DFT results

the MoF₄···SiH₃F product complex formed by gas-phase abstraction from MoF₅ by SiH₃ (triplet) was studied in r2SCAN-D4//ωB97X-D3(BJ) (remark: not checked against measurements), where its H_rel (298 K, separated reactants as zero) equals -234.1 kJ mol⁻¹.
The reaction MoO2(acac)2 → C10H13MoO6* + H* (by C-H scission; MoO2(acac)2 = bis(acetylacetonato)dioxomolybdenum) at a full inhibitor layer of bis(dimethylamino)dimethylsilane (bound by SiMe2(NMe2)2 → SiC6H17N2* + ½ H2; 2.0 per nm²), less one molecule per cell, on Mo(110) (clean surface) (1.54 nm² cell, gas at 10 Pa) was studied in transition-state theory on r2SCAN+rVV10 (remark: not checked against measurements; with estimated vibrations), where its Arrhenius activation energy for reaction from the adsorbed state (250 °C) equals 0.67 eV, its log10(ν / s⁻¹) of the reaction out of the adsorbed state at 250 °C equals 13.1, its log10 of the first-order rate constant for reaction of the adsorbed species, in s⁻¹, at 250 °C equals 6.6, its log10 of the reverse rate constant in s⁻¹ at 250 °C equals 5.3 and its log10 of the probability of reaction per gas-surface collision at 250 °C equals 0.0.